First-principles data

Formula & Case & Functional & Remark & Result \\
\hline
bond cleavage in HCHO* yielding HCO* and H* on the (0001) facet of Ru after preadsorption of 1.9 C5H4Et per nm² & simulation cell of 1.59 nm² in the surface plane & r²SCAN+rVV10//rev-vdW-DF2 & not checked against measurements; an adsorbed state may be short-lived & reaction energy E_rxn, non-interacting separate adsorbates -0.33 eV \\
the reaction Al(N(CH3)2)2Br* → Al(N(CH3)2)Br* + N(CH3)2* on Al-terminated D023-ZrAl3(110) & - & RPBE//rev-vdW-DF2 & this method puts whole depositions too far uphill & reaction energy E_rxn, non-interacting separate adsorbates -0.51 eV \\
RuO4* → RuO3* + O* on Al/Ru-terminated RuAl(110) & - & optB88-vdW//rev-vdW-DF2 & this method puts whole depositions too far uphill & reaction energy E_rxn, non-interacting separate adsorbates 0.01 eV \\
LaF3(0001) & ligand transfer F* + AlH(CH3)2 → H* + AlF(CH3)2, which hands H to a top La atom (originally bonded to 9 F), 1.33 nm² cell & RPBE//r²SCAN+rVV10 & not checked against measurements; other bonds change too & reaction energy ΔE = E(separated products) − E(separated reactants) 0.42 eV; energy change from the separated reactants to the products as adsorbed, desorption not included -0.31 eV; product desorption energy 0.72 eV \\
cyclo[CCCH2CH2CCCHCH]* → cyclo[CCCH2CHCCCHCH]* + H* on Ir(100) & - & r²SCAN+rVV10//rev-vdW-DF2 & not checked against measurements & reaction energy E_rxn, non-interacting separate adsorbates -0.20 eV \\
a-GeS2 & reaction S-S + HBr → S-Br + H-S of one molecule with one S-S bond, one 2.05 Å target bond screened for a low TS, attacked S coordinated by 1 S and 1 Ge, leaving S coordinated by 1 S and 1 Ge at 101° to the bond & rev-vdW-DF2 on r²SCAN+rVV10 geometries & the same calculation in r2SCAN+rVV10 missed its lab check on reaction energies; a learned potential made the glass & reaction energy relative to the gas-phase molecule and the pristine glass (negative = exothermic) -0.30 eV \\
dissociation of adsorbed Si3H8 into adsorbed SiH3SiH2 and SiH3 on the Co/Si-terminated CoSi(100) surface bearing 3.4 CH2CHCH2 per nm² & simulation cell of 1.17 nm² in the surface plane & r²SCAN+rVV10//rev-vdW-DF2 & not checked against measurements; the layer rearranges into a higher form than its reference, and a lower one may exist; it may split as it lands; the slab's lower magnetic state isn't used & reaction energy E_rxn, non-interacting separate adsorbates -0.84 eV \\
Ta(CH3O)5(NH2)* → Ta(CH3OH)(CH3O)4(NH)* on the N-terminated ε-TaN(10-11) surface & - & RPBE//rev-vdW-DF2 & this method puts whole depositions too far uphill & reaction energy E_rxn, non-interacting separate adsorbates -0.05 eV \\
SiHBr2* dissociation to SiHBr* and Br* on Mo/Si-terminated t-MoSi2(110) & - & RPBE//rev-vdW-DF2 & not checked against measurements & reaction energy E_rxn, non-interacting separate adsorbates -0.35 eV \\
elementary step cyclo[C(CH2)CHCHCHCH]* → cyclo[C(CH2)CCHCHCH]* + H* on ZrSi2(021) with Si termination (lattice setting c < a < b) & - & RPBE//rev-vdW-DF2 & not checked against measurements & reaction energy E_rxn, non-interacting separate adsorbates -0.25 eV \\
non-crystalline SiO2 bearing 4.1 surface OH groups per nm² & reaction O-H* + O-Ti(OEt)3* → (O)2Ti(OEt)2* + EtOH (later ligand exchange; following O-H* + Ti(OEt)4 → O-Ti(OEt)3* + EtOH; the grafted Ti is bonded to one O of the surface), periodic cell with a 1.45 nm² cross section & r²SCAN+rVV10 & not checked against measurements; one patch of a glass that a learned potential made & energy of reaction to the separated products at the best site found 0.83 eV \\
reaction Rh(hfac)(CO)2* → Rh(CF3C(O)CC(CF3)O)(CO)2* + H* on Rh(100) & hfac: hexafluoroacetylacetonate & optB88-vdW//rev-vdW-DF2 & this method puts whole depositions too far uphill & reaction energy E_rxn, non-interacting separate adsorbates 0.40 eV \\